First-principles data

| compound | symmetry | system | functional | remark | quadrupole coupling eQVzz/h of ⁹⁵Mo [MHz] |
|---|---|---|---|---|---|
| bixbyite diindium trioxide | No. 206 | pair made of In-site Mg and In-site Mo, charge +1, spin 1/2, on the In site with 6 O at a mean 2.18 Å and the In site with 6 O at a mean 2.19 Å, about C1 symmetry, nucleus: Mo with 6 O at 1.81 to 2.20 Å, part of the defect and with the most spin | r2SCAN on HSE06 geometries | not checked against measurements | -4.08 |